DFT results

We ran optB88-vdW//rev-vdW-DF2 on the dissociation step AlH(N(CH₃)₃)(ad) → AlH(ad) + N(CH₃)₃(ad) on the Co(0001) slab (remark: this method puts whole depositions too far uphill) and found that its reaction energy with each species adsorbed separately is 0.24 eV.
When B on Ga's site in β-Ga2O3 in C2/m (tetrahedral Ga site, neutral, B relaxed off the site, averaged over directions) is calculated with PBEsol (partly with r²SCAN force constants) + T-matrix and Boltzmann transport (remark: the same calculation in r2SCAN missed its lab check), the n_defect for a 10% reduction in κ_L at room temperature is 5.8e+19 per cm³ and the n_defect for a 50% reduction in κ_L at room temperature is 9.6e+20 per cm³.
When scission of surface-bound Ru(PF₂)₂(PF₃)₂ into surface-bound Ru(PF₂)₂(PF₃) and PF₃ on Ru(0001) is calculated with harmonic transition-state theory on rev-vdW-DF2 (remark: this method missed its lab check on barriers; a ligand is bound by another atom than usual), the log10 of the reverse rate constant in s⁻¹ at 300 °C, per site at unit coverages is 3.1.
When the reaction OH* + PhCOOH → C7H5O2* + H2O (PhCOOH = benzoic acid) on amorphous HfO₂ with 6.7 OH per 100 Å² of surface (surface cell area 1.19 nm²) is calculated with HSE06-D3(BJ)//r²SCAN+rVV10 (remark: not checked against measurements; one patch of a glass that a learned potential made), the reaction energy with the products still adsorbed, referenced to the separated reactants is -1.71 eV and the annealed-surface reaction energy, separated reactants to separated products is -0.68 eV.